Simulation summary

compound, space group, case, theory, remark, result, measured
monoclinic Pt₃PdGeSi₃, #6, 16 GPa, DFT (PBE), -, volume per atom 14.5 Å3/atom, -
AlSb (aluminum antimonide), -, -, DFT (PBEsol), "doubtful: the k-points may have missed a band edge, or a crossing of bands", electron band mass 0.34 m_0, electron mass = 0.3 m_e (optical)